α-cristobalite SiO$_{2}$(101) slab with single (Q3) silanols at a coverage of 4.9 nm⁻², C atom (in C10H26HfN3; bonded to 2 H, N and C; one of 5 alike) of the adsorbed product of the step O-Hf(NEt2)3* → O-Hf(NHEt)(NEt2)2* + CH2=CH2 (earlier: Hf(NEt2)4 binds at O-H and loses NEt2 as HNEt2), 0.61 nm⁻² coverage by r2SCAN ΔSCF on r2SCAN+rVV10 geometries (remark: its lab check passed, but had no case like this; the product may have lower forms) → BE(C 1s) relative to E$_{vac}$ of the surface prior to adsorption (single-line experimental calibration) 290.74 eV